Simulation summary

ωB97M-V/SMD//B3LYP-D4 with no outer waters predicts that [WO(C6H4O2)(C6H5O2)(OH)] dissolved in water (distorted octahedral, singlet, ligand bound by 3 phenolic O and 1 phenolic OH, protonated at coordinated phenolic O; ligand, in any protonation state: catecholate) has a lowest Wiberg bond order from W to the ligand's phenolic O of 0.69, a highest Wiberg bond order from W to the ligand's phenolic O of 0.80, a Wiberg bond order from W to the ligand's phenolic OH of 0.15, a Wiberg bond index (WBI) of the W–oxo bond of 1.79 and a WBI of the W–O(hydroxide) bond of 0.91.